First-principles data

With r2SCAN, we obtain for trigonal MgO$_{2}$Zn in P3m1, #156 a bulk modulus of 137 GPa.
With r²SCAN+rVV10, we obtain for monoclinic As$_{2}$S$_{2}$Te in P2$_{1}$, #4 a V/N of 26.5 Å3/atom.